B8 MgTe, (0001) in-plane biaxial strain of +3%; LDA (VWN); harmonic mean of the directional hole effective masses: 0.231 m_e
tetragonal F8Li2U (I4/mmm); MGGAC; harmonic mean of the directional hole effective masses: 3.083 m_e
CuGaC4N4 (P-43m); HSE06 (remark: doubtful); harmonic mean of the directional hole effective masses: 6.120 m_e
hexagonal Ba3C3N3Rh (P6_3/m); mBEEF; harmonic mean of the directional hole effective masses: 1.512 m_e
tetragonal AsB2P (I-42d), uniaxially strained by +0.8% along [001]; GGA-PBEsol; harmonic mean of the directional hole effective masses: 0.263 m_e; E_strain: 0.604 meV per atom; axial stress under uniaxial loading (tensile positive): 2.242 GPa
Sn2GeZnS4 (Pm); r2SCAN+rVV10; harmonic mean of the directional hole effective masses: 0.593 m_e
monoclinic BCdH5 (C2/c), (001) in-plane biaxial strain of -1%; GLLB-SC; harmonic mean of the directional hole effective masses: 1.161 m_e
trirutile O6Ta2Zn; TASK; harmonic mean of the directional hole effective masses: 1.887 m_e; median optical transition energy: 8.576 eV
trigonal SZn (P3m1), (10-10) in-plane biaxial strain of +1%; GGA-PBEsol; harmonic mean of the directional hole effective masses: 0.410 m_e; E_strain: 1.363 meV per atom; average in-plane stress (σxx + σyy)/2 (tensile > 0): 1.372 GPa; vs expt.: unstrained SZn (phase not stated): hole mass = 0.58 m_e (300 K, zincblende and wurtzite not distinguished)
rhombohedral CdPbSTe (R3m); MS1; harmonic mean of the directional hole effective masses: 0.341 m_e
monoclinic Rb2Si3Te5 (C2/m); HSE06 (remark: doubtful: the gap is so narrow that the bands may be inverted); harmonic mean of the directional hole effective masses: 0.432 m_e
tetragonal FLiSrTe (P4/nmm); LDA (remark: doubtful); harmonic mean of the directional hole effective masses: 0.553 m_e
cubic Rb3Se4Ta (I-43m); rMGGAC; harmonic mean of the directional hole effective masses: 1.427 m_e
CsY5S8 (C2/m); r²SCAN (remark: doubtful); harmonic mean of the directional hole effective masses: 0.643 m_e
hexagonal BrN3O3Ru (P6_3mc); rVV10 (remark: doubtful); harmonic mean of the directional hole effective masses: 2.292 m_e
hexagonal CSn (P6_3mc), uniaxially strained by +0.8% along [11-20]; TPSS; harmonic mean of the directional hole effective masses: 0.185 m_e
Ga3AsSeS2 (Cm); rev-vdW-DF2 (remark: doubtful: the gap is so narrow that the bands may be inverted); harmonic mean of the directional hole effective masses: 0.387 m_e
orthorhombic PtS4Sn (Pma2); LAK; harmonic mean of the directional hole effective masses: 0.954 m_e
triclinic C6H8F4Hg2N2 (P-1); optB88-vdW (remark: doubtful); harmonic mean of the directional hole effective masses: 1.855 m_e
triclinic C11H12FIN4O3 (P1), pressurized to 1 GPa; vdW-DF3-opt1; harmonic mean of the directional hole effective masses: 2.083 m_e
trigonal BiCsHIn (P3m1); r2SCAN+rVV10 (remark: doubtful: the gap is so narrow that the bands may be inverted); harmonic mean of the directional hole effective masses: 0.060 m_e
monoclinic As5B6Sb (Pm), (100) in-plane biaxial strain of -3%; GFN1-xTB (tight binding); harmonic mean of the directional hole effective masses: 0.210 m_e; E_strain: 29.28 meV per atom; average in-plane stress (σxx + σyy)/2 (tensile > 0): -12.10 GPa
Rh2O3(II)-type In2O3; GGA-PBEsol (remark: doubtful); harmonic mean of the directional hole effective masses: 2.018 m_e
trigonal C6N6Na2Pt (P-31m), (0001) in-plane biaxial strain of +0.5%; GGA-PBEsol (remark: doubtful); harmonic mean of the directional hole effective masses: 3.427 m_e
cubic spinel Ga2O4Zn, uniaxially strained by +0.8% along [001]; HSE06 (remark: doubtful); harmonic mean of the directional hole effective masses: 1.484 m_e
trigonal CdSSe5Zn5 (P3m1), uniaxially strained by -2.4% along [11-20], zero transverse strain; GGA-PBEsol; harmonic mean of the directional hole effective masses: 0.279 m_e; E_strain: 4.609 meV per atom; axial stress under uniaxial loading (tensile positive): -2.512 GPa
triclinic C20H20S2 (P-1); LDA (remark: doubtful); harmonic mean of the directional hole effective masses: 8.378 m_e
tetragonal HgS4SnZn2 (I-42m), ε_biax = -3% in the (001) plane, all other strains zero; GGA-PBEsol; harmonic mean of the directional hole effective masses: 1.289 m_e; E_strain: 17.60 meV per atom; average in-plane stress (σxx + σyy)/2 (tensile > 0): -4.078 GPa
triclinic Cs2H2SSe (P-1), P-1-ordered, unlike-pair fraction 100%; TASK (remark: doubtful); harmonic mean of the directional hole effective masses: 1.544 m_e
PbZrP2O8 (C2/m), on the lattice of BaZrP2O8; r²SCAN (remark: doubtful); harmonic mean of the directional hole effective masses: 3.293 m_e
monoclinic Al3Ga3S6Se2Te (Cm), (001) in-plane biaxial strain of +3%; r²SCAN; harmonic mean of the directional hole effective masses: 0.881 m_e; E_strain: 10.13 meV per atom; average in-plane stress (σxx + σyy)/2 (tensile > 0): 2.290 GPa
trigonal ordered CsLaTe0.5Se1.5 (P3m1), (11-20) in-plane biaxial strain of +3%; r²SCAN; harmonic mean of the directional hole effective masses: 0.754 m_e; E_strain: 12.13 meV per atom; average in-plane stress (σxx + σyy)/2 (tensile > 0): 1.688 GPa